{"formula": "SnO2 (tin oxide)", "sg": "#227", "case": "+4.5% shear strain between [110] and [001]", "experimental value": "unstrained SnO2 (phase not stated): band gap 3.6 eV (bulk, approximate)", "xc": "GW (G₀W₀@PBE)", "calculated band gap [eV]": 3.44}
{"formula": "HfPtGe (hafnium platinum germanide)", "sg": "#62", "case": "on the lattice of WPtGe", "xc": "HSE06", "calculated band gap [eV]": 0.00}
{"formula": "Pb4HgSTe4", "sg": "#107", "xc": "HISS", "calculated band gap [eV]": 0.00}
{"formula": "intermetallic RhNiCu2Al4", "sg": "#44", "xc": "HSE06", "calculated band gap [eV]": 0.00}
{"formula": "ScB2N3", "sg": "#176", "xc": "evGW0@r2SCAN", "calculated band gap [eV]": 2.46}
{"formula": "intermetallic BaPtCdGa2", "sg": "#119", "case": "-2.25% uniaxial strain along [110]", "xc": "SCAN", "calculated band gap [eV]": 0.00}
{"formula": "intermetallic NbW7", "sg": "#123", "xc": "WC", "calculated band gap [eV]": 0.00}
{"formula": "CoPtBr6", "sg": "C2/m", "case": "spins ferromagnetic", "xc": "HSE06", "calculated band gap [eV]": 2.12}